Fm-3m Cu(100) contact on I41/amd BaCu2O2(001) by r2SCAN+rVV10 with HSE06 band edges (remark: this method failed a lab check: a barrier's change between two metals on one substrate) → Schottky barrier Φn 0.987 eV, Schottky barrier Φp 1.60 eV
P63/mmc C(0001) contact on F-43m AgI(110) by r2SCAN+rVV10 with HSE06 band edges (remark: this method failed a lab check: a barrier's change between two metals on one substrate) → Schottky barrier Φn 0.603 eV, Schottky barrier Φp 1.67 eV